Relaxed structures from a DFT study of these cases:
- an O vacancy with added H near the interface of amorphous La2O3 on amorphous SiO2
- an O vacancy near the interface of amorphous La2O3 on amorphous SiO2

They can include metastable forms and reference structures, such as a clean host or a free molecule. Learned potentials proposed many of the starting structures, and made any amorphous part.

A periodic cell (HLa36O123Si35, charge +2, net moment 1 μB), relaxed in r2SCAN:
195
Lattice="11 0 0 0 11 0 0 0 26.0342" pbc="T T T"
Si 1.454 3.814 0.017
O 4.616 5.762 0.055
O 5.696 8.118 0.22
O 0.912 8.116 0.286
La 1.359 0.756 0.448
O 7.423 10.846 0.474
La 10.489 6.184 0.747
O 9.967 0.423 0.811
La 8.74 2.925 0.763
O 2.787 3.25 0.824
O 0.155 3.392 0.896
O 3.052 10.32 1.051
La 2.919 7.207 1.262
O 6.14 3.273 1.515
O 8.869 4.939 2.182
La 7.229 9.064 2.31
O 5.426 10.695 2.344
O 1.138 6.074 2.429
La 6.523 5.344 2.679
O 9.456 8.38 2.816
O 1.291 0.714 2.926
O 8.646 2.057 2.905
O 4.164 5.864 2.91
La 2.695 4.076 3.222
La 10.053 0.042 3.299
O 2.714 8.37 3.37
La 3.273 10.685 3.417
La 6.443 1.557 3.465
O 6.494 7.493 3.901
La 0.396 7.539 4.062
O 7.875 10.457 4.176
O 3.742 2.298 4.291
La 9.547 3.958 4.303
O 6.911 3.987 4.462
O 0.961 4.067 4.82
La 4.124 7.229 4.85
O 10.326 1.727 5.027
O 10.548 9.482 5.28
La 8.383 8.268 5.445
O 9.587 6.181 5.487
La 1.539 1.818 5.604
O 3.705 5.126 5.663
O 6.299 1.321 5.836
O 2.727 10.749 5.876
O 1.843 7.476 6.024
La 5.367 3.547 6.198
La 8.664 0.904 6.405
La 1.573 5.283 6.866
La 1.217 9.532 7.047
O 8.815 3.069 7.452
La 5.229 10.847 7.558
O 1.595 2.904 7.664
O 8.704 8.11 7.785
O 10.586 0.232 7.876
La 8.718 5.705 7.92
O 6.297 4.87 8.062
O 4.949 2.046 8.241
O 7.382 0.236 8.294
O 10.928 5.411 8.589
O 3.047 9.625 8.665
O 2.917 5.385 8.913
H 3.921 9.228 9.007
La 10.612 2.814 9.132
La 7.14 2.68 9.2
La 4.915 6.603 9.162
La 9.221 9.98 9.319
La 3.159 2.937 9.426
O 5.368 8.949 9.493
O 8.572 4.498 10.057
O 9.105 1.433 10.278
La 1.191 6.071 10.53
O 1.133 3.726 10.729
O 0.213 8.842 10.678
O 2.432 1.192 10.88
La 2.437 9.835 11.043
O 6.125 6.549 11.146
O 3.203 7.337 11.187
O 6.513 2.421 11.531
O 4.132 3.826 11.517
O 8.397 9.86 11.55
La 6.256 8.878 11.63
La 8.02 5.302 12.101
La 8.519 1.186 12.402
Si 5.362 3.176 12.381
O 4.664 10.505 12.377
La 1.951 2.633 12.611
O 10.626 6.285 12.661
La 10.171 8.779 12.822
La 4.232 6.112 12.867
O 0.064 1.478 13.169
O 5.981 4.427 13.188
O 1.916 5.108 13.175
O 1.454 9.705 13.244
O 4.569 2.06 13.319
O 8.873 3.407 13.286
O 8.111 7.538 13.345
Si 4.676 0.455 13.668
Si 0.552 5.67 13.85
O 5.614 7.768 13.872
O 9.532 10.718 14.15
O 3.305 0.234 14.513
O 6.075 0.288 14.522
Si 10.622 0.82 14.595
Si 7.067 7.748 14.581
O 10.781 4.522 14.714
Si 2.029 10.227 14.654
Si 9.467 3.544 14.777
O 0.943 6.894 14.903
O 7.365 9.156 15.342
O 0.88 0.134 15.392
O 9.92 2.094 15.381
O 3.501 6.352 15.432
O 2.53 8.918 15.48
O 8.28 4.167 15.695
O 7.311 6.614 15.717
Si 2.215 7.371 15.789
Si 6.671 10.513 15.847
O 5.616 4.727 16.173
Si 7.199 5.156 16.382
Si 4.207 5.38 16.603
O 7.746 0.414 16.659
O 5.413 10.203 16.818
O 3.074 4.267 16.922
O 2.059 7.27 17.397
O 0.943 2.852 17.726
O 4.461 6.354 17.867
Si 8.24 1.142 18.017
O 7.568 5.168 17.971
O 9.853 1.306 18.115
O 7.534 2.591 18.158
Si 2.355 3.503 18.16
Si 3.327 7.386 18.425
Si 5.173 9.848 18.375
O 3.906 8.87 18.498
O 3.399 2.364 18.62
Si 10.725 2.518 18.751
O 9.735 3.803 18.911
Si 8.114 3.933 18.87
O 6.525 9.137 18.968
O 4.828 0.201 19.197
O 7.814 0.335 19.345
O 1.953 4.521 19.366
Si 3.761 1.268 19.748
O 2.889 6.903 19.876
Si 7.585 9.876 19.956
O 2.422 0.492 20.222
O 0.358 2.138 20.208
O 9.036 9.181 20.193
O 7.576 4.049 20.392
Si 2.51 5.482 20.533
Si 1.099 0.957 21.045
O 4.404 2.097 20.996
O 3.831 4.748 21.097
O 0.036 10.757 21.146
O 0.335 8.165 21.155
Si 10.251 9.361 21.272
O 6.793 10.019 21.358
O 1.489 5.888 21.737
Si 4.394 3.458 21.862
Si 7.435 3.801 21.968
Si 1.337 7.448 22.207
O 2.861 8.071 22.234
O 5.867 3.8 22.401
O 1.652 1.457 22.493
O 8.037 2.363 22.456
O 9.555 9.326 22.726
O 8.115 5.013 22.782
Si 6.337 10.003 22.869
O 3.51 3.239 23.213
O 4.779 9.634 23.154
Si 3.87 8.31 23.449
O 6.46 0.472 23.545
Si 2.477 2.068 23.743
O 0.8 7.73 23.71
O 7.195 8.927 23.723
Si 7.607 1.612 23.834
O 4.891 7.116 23.82
Si 8.785 8.642 23.938
O 9.051 7.069 24.101
Si 8.32 5.622 24.257
O 8.886 0.855 24.513
O 1.381 2.819 24.704
O 0.947 10.291 24.738
O 3.397 1.194 24.757
O 3.016 8.602 24.817
O 7.009 2.63 24.912
Si 1.308 8.766 24.9
O 6.897 5.922 25.02
O 9.215 4.764 25.248
Si 5.556 6.811 25.294
O 9.209 9.298 25.356
La 4.925 3.493 25.648
O 1.528 5.38 25.774
Si 8.878 10.833 25.815
La 4.913 10.502 25.96

A periodic cell (HLa36O123Si35, charge +2, net moment 1 μB), relaxed in r2SCAN:
195
Lattice="11 0 0 0 11 0 0 0 26.0342" pbc="T T T"
Si 1.419 3.837 0.049
O 4.595 5.758 0.033
O 5.657 8.126 0.199
O 0.877 8.13 0.3
La 1.297 0.785 0.445
O 7.365 10.878 0.443
O 9.912 0.413 0.819
La 8.706 2.937 0.754
O 2.756 3.273 0.848
La 10.417 6.232 0.839
O 0.123 3.36 0.901
O 2.994 10.378 1.041
La 2.864 7.145 1.259
O 6.116 3.261 1.5
O 8.823 4.924 2.197
La 7.159 9.073 2.217
O 5.384 10.67 2.311
O 1.059 6.085 2.5
La 6.474 5.33 2.659
O 1.223 0.71 2.933
O 8.616 2.059 2.895
O 4.111 5.842 2.891
O 9.387 8.284 2.852
La 9.992 0.059 3.299
La 2.673 4.03 3.283
O 2.688 8.361 3.363
La 3.233 10.703 3.408
La 6.405 1.543 3.453
O 6.443 7.506 3.842
La 0.43 7.618 4.116
O 7.808 10.423 4.1
O 3.765 2.233 4.269
La 9.499 3.941 4.308
O 6.864 4.044 4.466
La 4.094 7.199 4.834
O 0.915 4.002 4.853
O 10.242 1.701 5.037
La 8.319 8.203 5.277
O 10.385 9.452 5.371
O 9.543 6.169 5.546
O 3.658 5.07 5.599
La 1.435 1.764 5.66
O 6.431 1.428 5.792
O 2.608 10.696 5.799
O 1.869 7.465 6.05
La 5.339 3.475 6.203
La 8.606 0.811 6.407
La 1.562 5.256 6.864
La 1.304 9.528 7.167
O 8.837 3.063 7.476
O 1.609 2.904 7.674
O 10.678 0.312 7.918
La 8.673 5.518 7.899
O 8.329 8.104 7.897
La 5.151 10.597 7.867
O 6.283 4.806 8.079
O 4.97 1.942 8.293
H 7.449 8.338 8.262
O 7.437 0.24 8.38
O 10.917 5.429 8.593
O 3.054 9.845 8.683
O 2.922 5.375 8.89
La 10.639 2.788 9.15
La 7.135 2.578 9.209
La 4.926 6.598 9.202
La 3.197 2.909 9.418
O 5.821 8.836 9.398
La 9.341 10.139 9.434
O 8.595 4.434 10.057
O 9.179 1.387 10.351
La 1.232 6.045 10.508
O 0.255 8.863 10.629
O 1.166 3.719 10.728
O 2.501 1.213 10.915
La 2.54 9.835 10.937
O 3.312 7.321 11.116
O 6.172 6.499 11.179
O 4.189 3.825 11.505
O 6.579 2.425 11.555
La 6.392 8.828 11.643
O 8.497 9.881 11.611
La 8.065 5.268 12.093
O 4.809 10.513 12.293
Si 5.409 3.176 12.382
La 8.548 1.178 12.493
La 2 2.625 12.617
O 10.665 6.272 12.649
La 10.268 8.77 12.83
La 4.291 6.108 12.866
O 0.096 1.475 13.16
O 6.018 4.419 13.209
O 1.965 5.115 13.158
O 1.524 9.683 13.209
O 4.625 2.046 13.305
O 8.914 3.405 13.318
O 8.16 7.556 13.336
Si 4.77 0.434 13.606
Si 0.599 5.664 13.836
O 5.668 7.761 13.882
O 9.619 10.694 14.194
O 3.414 0.168 14.45
O 6.167 0.274 14.477
Si 10.705 0.815 14.599
Si 7.124 7.745 14.585
Si 2.112 10.205 14.609
O 10.84 4.519 14.715
Si 9.528 3.54 14.801
O 0.984 6.898 14.88
O 0.999 0.155 15.356
O 9.993 2.087 15.387
O 3.54 6.34 15.425
O 7.408 9.144 15.371
O 2.583 8.904 15.464
O 8.344 4.151 15.734
O 7.384 6.594 15.697
Si 2.256 7.362 15.774
Si 6.716 10.516 15.837
O 5.662 4.732 16.176
Si 7.248 5.151 16.386
Si 4.246 5.376 16.602
O 7.776 0.432 16.654
O 5.438 10.24 16.793
O 3.114 4.261 16.917
O 2.085 7.26 17.38
O 0.951 2.877 17.715
O 4.487 6.355 17.866
Si 8.256 1.159 18.018
O 7.594 5.187 17.979
O 9.868 1.322 18.122
O 7.551 2.61 18.16
Si 2.364 3.524 18.154
Si 5.179 9.872 18.345
Si 3.35 7.392 18.409
O 3.921 8.882 18.451
O 3.386 2.378 18.64
Si 10.741 2.538 18.749
O 9.751 3.819 18.921
Si 8.131 3.949 18.878
O 6.528 9.162 18.947
O 4.82 0.215 19.177
O 7.816 0.356 19.343
O 1.955 4.564 19.338
Si 3.761 1.277 19.756
O 2.913 6.932 19.869
Si 7.569 9.899 19.954
O 2.431 0.496 20.249
O 0.383 2.159 20.2
O 9.014 9.203 20.212
O 7.585 4.069 20.395
Si 2.512 5.511 20.518
O 4.415 2.105 21
Si 1.099 0.973 21.05
O 3.821 4.756 21.08
O 0.026 10.781 21.143
O 0.308 8.184 21.164
Si 10.235 9.389 21.283
O 6.748 10.045 21.34
O 1.486 5.913 21.719
Si 4.391 3.475 21.853
Si 7.432 3.812 21.969
Si 1.315 7.466 22.209
O 2.832 8.105 22.231
O 8.017 2.363 22.441
O 5.861 3.829 22.39
O 1.626 1.486 22.503
O 9.548 9.369 22.743
O 8.126 5.005 22.798
Si 6.307 10.02 22.857
O 3.501 3.263 23.203
O 4.752 9.653 23.16
Si 3.838 8.329 23.449
O 6.436 0.484 23.539
Si 2.451 2.113 23.744
O 0.786 7.732 23.718
O 7.17 8.933 23.691
Si 7.583 1.625 23.824
O 4.852 7.126 23.806
Si 8.757 8.657 23.927
O 9.038 7.088 24.072
Si 8.313 5.643 24.263
O 8.863 0.87 24.506
O 1.369 2.882 24.703
O 0.906 10.297 24.744
O 3.364 1.233 24.759
O 2.989 8.621 24.823
O 6.988 2.655 24.893
Si 1.276 8.774 24.912
O 6.881 5.955 25.003
O 9.195 4.811 25.286
Si 5.525 6.817 25.275
O 9.146 9.303 25.363
La 4.888 3.482 25.648
Si 8.829 10.847 25.804
O 1.479 5.412 25.852
La 4.837 10.516 25.935

A periodic cell (HLa36O123Si35, charge +2, net moment 1 μB), relaxed in r2SCAN:
195
Lattice="11 0 0 0 11 0 0 0 26.0342" pbc="T T T"
Si 1.488 3.808 0.067
O 4.74 5.695 0.082
O 5.708 8.092 0.245
O 0.961 8.078 0.387
La 1.344 0.77 0.456
O 7.41 10.825 0.461
La 8.731 2.927 0.721
O 9.952 0.422 0.786
O 2.798 3.211 0.872
O 0.166 3.409 0.918
La 10.5 6.133 0.859
O 3.075 10.46 1.064
La 2.969 6.995 1.273
O 6.215 3.236 1.455
O 8.851 4.936 2.171
La 7.164 9.05 2.307
O 5.448 10.639 2.334
La 6.503 5.301 2.636
O 1.119 5.997 2.571
O 8.658 2.067 2.834
O 4.142 5.74 2.935
O 9.432 8.378 2.925
O 1.236 0.641 2.974
La 9.973 0.076 3.263
O 2.855 8.347 3.34
La 6.403 1.58 3.427
La 2.659 3.859 3.376
La 3.311 10.773 3.424
O 6.455 7.458 3.885
O 4.048 2.152 3.961
La 0.607 7.79 3.958
O 7.851 10.424 4.236
La 9.526 3.918 4.313
O 6.916 3.994 4.446
La 4.14 7.124 4.841
O 0.928 3.674 4.966
O 10.071 1.631 5.064
La 8.485 8.192 5.324
O 10.643 9.511 5.345
O 3.614 4.963 5.581
O 9.552 6.06 5.564
O 6.287 1.402 5.836
O 3.009 10.724 5.918
La 1.088 1.427 6.042
O 1.762 7.398 6
La 5.396 3.524 6.213
La 8.426 0.807 6.406
La 1.5 5.145 6.784
H 2.785 10.298 6.794
La 0.611 8.936 7.43
O 8.737 3.125 7.492
O 9.136 8.307 7.682
O 10.573 0.37 7.794
O 1.474 2.874 7.774
La 5.054 10.721 7.843
La 8.687 5.71 7.899
O 6.245 4.891 8.088
O 4.913 2.027 8.288
O 7.276 0.229 8.425
O 2.56 9.882 8.377
O 10.911 5.532 8.542
O 2.878 5.412 8.845
La 7.075 2.712 9.203
La 10.519 2.904 9.213
La 4.816 6.682 9.187
La 3.145 2.991 9.423
La 9.194 10.183 9.374
O 5.148 9.112 9.632
O 8.611 4.55 10.053
O 9.059 1.463 10.325
La 1.18 6.094 10.502
O 0.241 8.805 10.459
O 1.124 3.746 10.74
La 2.616 9.845 10.718
O 2.545 1.227 10.874
O 6.146 6.611 11.103
O 3.208 7.291 11.105
O 6.537 2.524 11.547
O 4.135 3.887 11.525
O 8.443 9.901 11.559
La 6.298 8.914 11.663
La 8.025 5.352 12.092
O 4.809 10.606 12.332
Si 5.371 3.255 12.391
La 8.466 1.218 12.466
La 1.978 2.614 12.598
O 10.663 6.318 12.641
La 10.274 8.816 12.715
La 4.225 6.154 12.866
O 0.03 1.507 13.086
O 1.551 9.745 13.068
O 5.979 4.516 13.194
O 1.937 5.11 13.185
O 4.618 2.13 13.342
O 8.859 3.449 13.283
O 8.175 7.601 13.331
Si 4.748 0.516 13.642
Si 0.572 5.685 13.839
O 5.671 7.782 13.855
O 9.57 10.704 14.109
O 3.366 0.247 14.444
O 6.134 0.343 14.528
Si 10.651 0.827 14.521
Si 2.088 10.237 14.502
Si 7.126 7.774 14.57
O 10.779 4.55 14.701
Si 9.479 3.559 14.767
O 0.959 6.91 14.891
O 0.944 0.148 15.255
O 9.944 2.091 15.326
O 3.524 6.382 15.423
O 2.561 8.931 15.354
O 7.376 9.177 15.357
O 8.297 4.149 15.716
O 7.379 6.615 15.681
Si 2.238 7.41 15.752
Si 6.696 10.541 15.856
O 5.639 4.773 16.179
Si 7.23 5.174 16.377
Si 4.226 5.42 16.603
O 7.773 0.426 16.682
O 5.423 10.247 16.813
O 3.092 4.308 16.923
O 2.082 7.36 17.362
O 0.956 2.896 17.721
O 4.462 6.4 17.866
Si 8.264 1.163 18.035
O 7.589 5.192 17.969
O 9.876 1.34 18.11
O 7.549 2.608 18.171
Si 2.372 3.538 18.155
Si 3.331 7.439 18.416
Si 5.195 9.891 18.372
O 3.929 8.915 18.511
O 3.41 2.388 18.601
Si 10.743 2.553 18.75
O 9.748 3.831 18.921
Si 8.126 3.957 18.874
O 6.554 9.179 18.948
O 4.859 0.245 19.199
O 7.857 0.359 19.373
O 1.977 4.545 19.371
Si 3.786 1.311 19.743
O 2.861 6.95 19.858
Si 7.604 9.893 19.964
O 2.455 0.531 20.236
O 0.382 2.167 20.202
O 9.05 9.192 20.22
O 7.579 4.073 20.391
Si 2.518 5.525 20.531
Si 1.119 0.986 21.041
O 4.422 2.16 20.979
O 3.856 4.816 21.096
O 0.067 10.775 21.119
O 0.338 8.18 21.228
Si 10.269 9.393 21.293
O 6.779 10.009 21.352
O 1.494 5.898 21.744
Si 4.405 3.515 21.855
Si 7.445 3.799 21.965
Si 1.339 7.442 22.266
O 2.869 8.05 22.285
O 8.018 2.336 22.417
O 5.879 3.838 22.406
O 1.639 1.486 22.503
O 9.575 9.414 22.748
O 8.167 4.975 22.79
Si 6.339 9.983 22.869
O 3.504 3.283 23.194
O 4.79 9.599 23.188
O 6.447 0.456 23.538
Si 3.883 8.276 23.496
Si 2.482 2.108 23.736
O 7.215 8.913 23.711
Si 7.601 1.593 23.804
O 0.833 7.693 23.787
O 4.902 7.076 23.856
Si 8.811 8.65 23.919
O 9.116 7.082 23.983
Si 8.4 5.644 24.233
O 8.872 0.829 24.49
O 3.412 1.226 24.731
O 1.404 2.859 24.722
O 0.968 10.242 24.806
O 7.017 2.63 24.87
O 3.049 8.571 24.881
O 7 5.988 25.014
Si 1.337 8.721 24.988
O 9.293 4.806 25.245
Si 5.621 6.789 25.307
O 9.206 9.274 25.363
La 4.923 3.415 25.649
Si 8.864 10.816 25.8
O 1.603 5.382 25.864
La 4.899 10.482 25.945

A periodic cell (HLa36O123Si35, net moment 1 μB), relaxed in r2SCAN:
195
Lattice="11 0 0 0 11 0 0 0 26.0342" pbc="T T T"
O 4.742 5.682 0.041
La 4.833 10.461 0.076
O 5.682 8.104 0.217
O 0.92 8.104 0.405
La 1.342 0.899 0.453
O 7.394 10.854 0.484
La 8.71 2.941 0.745
O 9.954 0.44 0.782
O 2.758 3.308 0.76
O 0.129 3.47 0.804
La 10.453 6.152 0.849
O 2.963 10.498 1.143
La 2.94 6.948 1.274
O 6.152 3.135 1.431
O 8.802 4.923 2.156
La 7.214 9.032 2.33
O 5.374 10.566 2.403
O 1.101 5.976 2.473
La 6.43 5.199 2.657
O 8.643 2.074 2.832
O 1.365 1.196 2.865
O 4.089 5.606 2.886
O 9.451 8.316 2.997
La 10.111 0.135 3.261
La 2.579 3.743 3.3
O 2.857 8.253 3.273
La 6.401 1.453 3.478
La 3.064 10.72 3.562
O 6.435 7.369 3.731
La 0.562 7.691 3.958
O 4.039 2.17 4.107
O 7.958 10.419 4.152
La 9.45 3.868 4.368
O 6.881 3.899 4.48
O 0.725 9.967 4.622
La 4.139 7.048 4.811
O 0.859 3.839 4.933
O 10.091 1.631 5.066
La 8.325 8.01 5.372
O 3.611 4.939 5.631
O 9.499 6.015 5.633
O 6.298 1.199 5.857
La 1.224 1.644 5.924
O 1.846 7.431 5.939
O 2.962 10.881 6.142
La 5.295 3.376 6.186
La 8.535 0.578 6.428
La 1.478 5.247 6.823
O 9.465 9.23 6.926
La 1.196 9.492 6.962
O 8.748 3.029 7.485
La 5.05 10.706 7.553
O 1.619 2.991 7.723
O 10.895 0.554 7.793
La 8.585 5.373 7.945
O 4.867 1.896 8.236
O 6.141 4.594 8.202
O 7.338 0.157 8.432
O 10.849 5.357 8.564
O 2.838 9.311 8.64
O 2.877 5.444 8.883
H 3.764 9.028 8.98
La 4.926 6.534 9.095
La 7.08 2.452 9.198
La 10.631 2.78 9.152
La 9.407 10.083 9.344
La 3.218 3.006 9.413
O 5.133 8.959 9.553
O 8.562 4.278 10.072
O 9.211 1.32 10.283
La 1.136 6.085 10.475
O 1.176 3.749 10.738
O 0.231 9.016 10.651
O 2.51 1.195 10.846
La 2.522 9.809 11.019
O 6.005 6.505 11.153
O 3.056 7.316 11.284
O 4.154 3.811 11.55
La 6.337 8.85 11.513
O 6.518 2.367 11.564
O 8.438 9.93 11.568
La 8.019 5.324 11.987
La 8.552 1.193 12.408
Si 5.395 3.17 12.406
O 4.771 10.502 12.374
La 2.004 2.612 12.578
O 10.71 6.292 12.667
La 4.224 6.114 12.842
La 10.183 8.781 12.761
O 0.074 1.506 13.152
O 6.022 4.424 13.195
O 1.486 9.723 13.234
O 8.896 3.454 13.264
O 1.946 5.023 13.304
O 8.143 7.529 13.332
O 4.603 2.058 13.354
Si 4.738 0.447 13.66
O 5.636 7.792 13.832
Si 0.582 5.661 13.884
O 9.572 10.724 14.165
O 3.367 0.206 14.505
O 6.124 0.305 14.548
Si 7.08 7.744 14.541
Si 10.649 0.846 14.578
Si 2.056 10.249 14.635
Si 9.457 3.57 14.761
O 10.731 4.592 14.78
O 0.967 6.903 14.931
O 7.392 9.134 15.345
O 0.932 0.197 15.371
O 9.926 2.117 15.362
O 3.533 6.418 15.464
O 2.515 8.959 15.516
O 8.241 4.126 15.697
O 7.299 6.603 15.688
Si 2.225 7.407 15.804
Si 6.702 10.49 15.844
O 5.595 4.735 16.198
Si 7.187 5.152 16.356
Si 4.206 5.427 16.62
O 7.766 0.371 16.698
O 5.433 10.175 16.808
O 3.049 4.338 16.942
O 2.067 7.304 17.419
O 0.944 2.893 17.737
O 4.464 6.378 17.908
Si 8.255 1.135 18.03
O 7.564 5.171 17.952
O 9.867 1.315 18.119
O 7.54 2.582 18.151
Si 2.346 3.559 18.173
Si 3.328 7.415 18.449
Si 5.186 9.867 18.367
O 3.916 8.899 18.532
O 3.402 2.417 18.605
Si 10.725 2.538 18.749
Si 8.106 3.937 18.848
O 9.729 3.814 18.908
O 6.534 9.168 18.984
O 4.844 0.247 19.15
O 7.845 0.355 19.383
O 1.944 4.554 19.401
Si 3.781 1.311 19.715
O 2.872 6.948 19.903
Si 7.574 9.901 19.995
O 2.445 0.53 20.193
O 0.36 2.154 20.205
O 9.015 9.186 20.251
O 7.565 4.051 20.367
Si 2.509 5.524 20.564
Si 1.116 0.968 21.021
O 4.435 2.138 20.955
O 3.851 4.793 21.087
O 0.073 10.749 21.089
O 0.291 8.156 21.252
Si 10.246 9.389 21.312
O 6.743 10.05 21.371
Si 4.415 3.491 21.835
O 1.504 5.912 21.789
Si 7.455 3.795 21.947
Si 1.316 7.462 22.303
O 2.826 8.113 22.301
O 8.041 2.339 22.403
O 5.886 3.824 22.38
O 1.655 1.453 22.475
O 8.169 4.992 22.743
O 9.561 9.467 22.766
Si 6.302 10.035 22.895
O 3.513 3.252 23.163
O 4.755 9.649 23.192
O 6.423 0.515 23.536
Si 3.843 8.337 23.517
Si 2.472 2.101 23.716
O 7.191 8.961 23.712
Si 7.607 1.62 23.804
O 4.845 7.117 23.842
O 0.804 7.736 23.811
O 9.086 7.116 23.92
Si 8.783 8.685 23.923
Si 8.378 5.674 24.191
O 8.854 0.825 24.491
O 1.372 2.901 24.625
O 3.376 1.241 24.746
O 7.05 2.696 24.839
O 0.93 10.285 24.824
O 6.968 6.032 24.927
O 3.017 8.625 24.904
Si 1.301 8.77 25.026
O 9.254 4.845 25.215
Si 5.591 6.806 25.28
O 9.169 9.281 25.38
La 4.918 3.397 25.632
O 1.533 5.451 25.731
Si 8.845 10.834 25.821
Si 1.442 3.886 25.985

A periodic cell (HLa36O123Si35, net moment 1 μB), relaxed in r2SCAN:
195
Lattice="11 0 0 0 11 0 0 0 26.0342" pbc="T T T"
O 4.715 5.706 0.045
La 4.84 10.47 0.072
O 5.691 8.119 0.215
La 1.343 0.927 0.44
O 0.921 8.157 0.408
O 7.399 10.868 0.5
La 8.724 2.97 0.744
O 9.963 0.449 0.773
O 0.125 3.423 0.839
O 2.746 3.359 0.764
La 10.377 6.284 0.959
O 2.967 10.525 1.13
La 2.893 6.957 1.293
O 6.126 3.135 1.431
O 8.771 4.916 2.187
La 7.236 9.002 2.3
O 5.376 10.547 2.395
O 1.053 6.031 2.529
La 6.404 5.197 2.651
O 8.636 2.064 2.824
O 9.481 8.163 2.838
O 1.369 1.201 2.878
O 4.062 5.616 2.894
La 10.126 0.154 3.242
La 2.571 3.738 3.299
O 2.827 8.266 3.307
La 6.398 1.452 3.433
La 3.073 10.712 3.541
O 6.421 7.368 3.723
O 4.065 2.192 4.082
La 0.545 7.718 4.054
O 8.009 10.326 4.135
La 9.433 3.873 4.371
O 6.885 3.909 4.474
O 0.683 9.987 4.67
La 4.132 7.045 4.821
O 0.858 3.814 4.939
O 10.064 1.632 5.057
La 8.275 7.974 5.377
O 3.611 4.925 5.632
O 9.527 6.017 5.65
O 6.304 1.186 5.801
La 1.189 1.614 5.897
O 1.898 7.431 6.017
O 3.001 10.88 6.075
La 5.298 3.366 6.157
La 8.526 0.527 6.4
La 1.49 5.213 6.824
O 9.308 9.201 6.964
La 1.352 9.505 7.073
O 8.771 3.038 7.491
La 5.016 10.728 7.49
O 1.607 2.947 7.719
O 10.887 0.497 7.786
La 8.62 5.368 7.957
O 4.873 1.914 8.194
O 6.163 4.581 8.215
O 7.333 0.174 8.41
O 10.875 5.348 8.578
O 2.994 9.619 8.667
O 2.896 5.383 8.881
La 4.954 6.417 9.108
La 7.09 2.436 9.182
La 10.63 2.748 9.15
H 4.31 9.058 9.239
La 9.38 10.05 9.306
La 3.206 2.946 9.412
O 5.265 8.897 9.531
O 8.588 4.262 10.087
O 9.211 1.291 10.275
La 1.16 6.04 10.485
O 0.253 8.981 10.592
O 1.173 3.717 10.746
O 2.515 1.196 10.886
La 2.512 9.814 10.951
O 6.039 6.473 11.181
O 3.114 7.283 11.229
O 4.164 3.804 11.536
O 6.536 2.372 11.551
La 6.405 8.786 11.619
O 8.444 9.903 11.568
La 8.046 5.292 11.999
O 4.826 10.478 12.338
La 8.559 1.175 12.396
Si 5.404 3.16 12.394
La 2.008 2.601 12.599
O 10.696 6.271 12.674
La 10.209 8.763 12.729
La 4.235 6.096 12.841
O 0.072 1.482 13.139
O 6.02 4.406 13.204
O 1.478 9.682 13.21
O 4.618 2.033 13.33
O 8.893 3.425 13.284
O 1.949 5.03 13.28
O 8.143 7.557 13.344
Si 4.756 0.42 13.624
Si 0.583 5.646 13.883
O 5.653 7.774 13.867
O 9.578 10.694 14.155
O 3.373 0.173 14.447
O 6.129 0.276 14.536
Si 10.657 0.816 14.565
Si 7.1 7.738 14.578
Si 2.063 10.218 14.6
Si 9.471 3.54 14.774
O 10.752 4.557 14.774
O 0.97 6.882 14.933
O 0.949 0.17 15.345
O 9.947 2.085 15.363
O 7.387 9.123 15.396
O 3.54 6.396 15.46
O 2.537 8.935 15.484
O 8.268 4.102 15.726
O 7.348 6.58 15.694
Si 2.234 7.39 15.795
Si 6.703 10.497 15.855
O 5.616 4.737 16.209
Si 7.211 5.136 16.372
Si 4.222 5.425 16.627
O 7.768 0.399 16.687
O 5.435 10.21 16.829
O 3.07 4.334 16.959
O 2.075 7.306 17.409
O 0.947 2.908 17.738
O 4.474 6.393 17.903
Si 8.257 1.149 18.027
O 7.574 5.176 17.968
O 9.869 1.33 18.116
O 7.541 2.594 18.173
Si 2.351 3.563 18.185
Si 3.331 7.426 18.442
Si 5.183 9.882 18.384
O 3.912 8.912 18.525
O 3.395 2.413 18.621
Si 10.73 2.548 18.751
O 9.735 3.824 18.921
Si 8.113 3.946 18.871
O 6.525 9.174 19.005
O 4.842 0.253 19.182
O 7.847 0.357 19.37
O 1.947 4.562 19.409
Si 3.78 1.32 19.743
O 2.868 6.962 19.894
Si 7.574 9.915 20.003
O 2.45 0.539 20.232
O 0.366 2.163 20.203
O 9.013 9.199 20.26
O 7.577 4.072 20.39
Si 2.511 5.542 20.565
Si 1.112 0.986 21.04
O 4.438 2.162 20.97
O 3.862 4.821 21.081
O 0.069 10.768 21.106
O 0.288 8.172 21.254
Si 10.244 9.405 21.322
O 6.753 10.094 21.381
Si 4.417 3.522 21.841
O 1.506 5.929 21.788
Si 7.458 3.804 21.969
Si 1.314 7.478 22.305
O 2.824 8.126 22.296
O 8.023 2.335 22.405
O 5.886 3.852 22.393
O 1.634 1.499 22.489
O 8.191 4.974 22.785
O 9.557 9.483 22.774
Si 6.294 10.06 22.899
O 3.501 3.3 23.161
O 4.747 9.667 23.179
Si 3.839 8.354 23.513
O 6.402 0.533 23.561
Si 2.453 2.158 23.724
O 7.181 8.986 23.716
Si 7.596 1.633 23.816
O 4.842 7.135 23.841
O 0.804 7.759 23.812
O 9.065 7.133 23.912
Si 8.772 8.701 23.926
Si 8.379 5.69 24.222
O 8.844 0.832 24.492
O 1.357 2.965 24.631
O 3.359 1.296 24.751
O 7.054 2.72 24.845
O 0.935 10.316 24.805
O 6.95 6.034 24.934
O 3.017 8.648 24.9
Si 1.302 8.801 25.021
O 9.256 4.907 25.279
Si 5.577 6.82 25.284
O 9.159 9.289 25.386
La 4.902 3.418 25.626
O 1.461 5.496 25.8
Si 8.844 10.846 25.825
Si 1.403 3.925 26.016
